Computed values

Crystal; Case; Theory; Remark; Initial-state O 1s core-level shift (CLS) from the mean O binding energy in the defect-free film [eV]; ΔEB(O 1s, initial state) with respect to the same site in the defect-free cell [eV]
a-InGaZnO₄ obtained at a quenching rate of 3 K ps⁻¹; "O atom (bonded to 1 Ga and 2 Zn; 3.41 Å from the defect) at interstitial H (charge -1; as H on metal; nearest metals Ga at 1.6 Å, Zn at 2.0 Å, Zn at 2.4 Å, Ga at 3.1 Å and Zn at 3.1 Å)"; r2SCAN meta-GGA; "not checked against measurements; a learned potential made the glass; usually not the lowest form at this charge; without the cell's charged background, about 0.2 eV higher per unit of positive charge; with the core hole its sign may differ"; -0.09; 0.21